Computed values

- rhombohedral tantalum sulfide (TaS2) (R-3m, #166), Zn at the Ta position, 25% Zn-doped: r2SCAN+SOC DOS within ~0.4 eV of EF 0.551 states/eV per atom
- hexagonal YH3O3 (0001) surface, film 8.7 angstroms in thickness: vdW-DF-cx calculated VBM–CBM gap 4.20 eV
- tetragonal intermetallic YZrCo2 (P4/mmm, #123): DFT-PBEsol unit cell dimension a 3.194 Å, c lattice constant 6.568 Å, theoretical density 7.387 g/cm³, average nearest-neighbor distance 2.738 Å, minimum distance between any two atoms 2.678 Å
- orthorhombic scandium cobalt silicide (Sc2Co2Si) (Immm, #71), (100) surface plane, film 7.5 angstroms in thickness: TM (remark: doubtful: it includes the strain energy of another functional's geometry) surface energy per unit area 2.22 J/m2
- orthorhombic intermetallic Cu4In2SnBi (Pmm2, #25): SG4 DOS within ~0.4 eV of EF 0.315 states/eV per atom, ΔH_mix relative to Cu4Sn3Bi (Pmm2) and Cu4In3Bi (Pmm2) -15.56 meV/atom
- La2HfZrPt2 (Ibam), (001) surface, 4.7 Å film: optB88-vdW calculated VBM–CBM gap 0.00 eV
- BaIn3Bi (I4mm), (100) surface, 4.9 Å film: DFT-PBEsol (remark: doubtful: the cells may differ in a second way, such as a distortion that only some of them made, so their differences needn't come from the stated change) DOS within ~0.2 eV of EF 0.431 states/eV per atom
- HfSnS4 (C2/m), neutral Hf vacancy, 36-atom cell, from the pure elements: optB88-vdW (remark: doubtful: it includes the strain energy of another functional's geometry) E_f 7.23 eV
- cubic intermetallic AgInSn (F-43m, #216): DFT-r2SCAN unit cell dimension a 6.664 Å, theoretical density 7.662 g/cm³, average nearest-neighbor distance 2.886 Å, minimum distance between any two atoms 2.886 Å
- rhombohedral hafnium zirconium molybdenum carbide (Hf2Zr2MoC5) (R3m, #160): DFT-r2SCAN unit cell dimension a 3.257 Å, c lattice constant 39.86 Å
- tetragonal intermetallic TiV2Sn (P4_2/mmc, #131), Nb at the Ti position, 12.5% Nb-doped: DFT (LDA) (remark: doubtful: the cells may differ in a second way, such as a distortion that only some of them made, so their differences needn't come from the stated change) DOS within ~0.4 eV of EF 1.413 states/eV per atom
- Mg9InGa2 (P4/mmm), Ge substituting for Ga, 1 in 8: DFT-r2SCAN substitution energy 0.03 eV
- hexagonal lanthanum yttrium scandium oxide (La2YScO6) (P-6m2, #187): MACE-MPA-0+D3(BJ) (machine-learned potential) G_VRH 33.73 GPa, Hill Young's modulus EH 91.58 GPa, c11 150.7 GPa, c12 104.6 GPa, c13 46.38 GPa, c33 277.4 GPa
- tetragonal intermetallic La2Ir4AlSn3 (P-4m2, #115), neutral missing La atom, 30-atom host supercell, chemical potentials taken from the elemental phases: PET-MAD-S 1.6 (machine-learned potential) E_f 4.08 eV
- intermetallic SrSc4Zn5, (110) surface slab, thickness ≈ 7 Å, indices referred to the ordered cell, Na substituted for the outermost Sr: DFT-PBEsol DOS within ~0.2 eV of EF 1.004 states/eV per atom
- orthorhombic HfZr3SiC2 (Cmcm, #63): r2SCAN+SOC (remark: doubtful: it includes the strain energy of another functional's geometry) formation energy per atom -0.93 eV per atom
- rhombohedral Al7P2AsSb4 (R3m, #160), Sn at the Sb position (site 1 of 4), on 1 of 16 sublattice sites: DFT-PBEsol (remark: doubtful: the moment doesn't fit the electron count, so bands are partly filled on this k-mesh) net magnetic moment of the simulation cell (spin only) 0.556 Bohr magnetons, maximum local spin moment 0.080 Bohr magnetons
- Cd4PdPtCu6 (R-3m): PET-OMat-S (machine-learned potential) G_VRH 36.69 GPa, Hill Young's modulus EH 99.11 GPa, c11 165.6 GPa, c12 86.72 GPa, c13 80.48 GPa, c33 169.2 GPa
- TiMo3S5Se3 (Cm): OFR2 DOS within ~0.4 eV of EF 0.319 states/eV per atom
- CaIr2B2 (Fddd): DFT-HSE06 calculated VBM–CBM gap 0.00 eV
- La2O3 (R-3c), (0001) surface, 10.3 Å film: HISS+SOC calculated lowest direct bandgap 3.391 eV; vs experiment: La2O3 (C-form, Ia-3): optical gap = 5.6 eV (film, onset of strong absorption, UV absorption edge)
- tetragonal intermetallic Sc3VRu4 (110) surface (P4/mmm, #123), film 4.4 angstroms in thickness: DFT-PBEsol DOS within ~0.2 eV of EF 0.883 states/eV per atom
- monoclinic Ba4Sr2N3H3 (C2/m, #12): DFT-PBEsol V/N 20.8 A^3/atom
- trigonal potassium copper iridium hydride (K2CuIrH6) (P-3m1, #164): DFT-PBEsol G_VRH 12.90 GPa, Hill Young's modulus EH 33.44 GPa, c11 41.82 GPa, c12 13.10 GPa, c13 0.30 GPa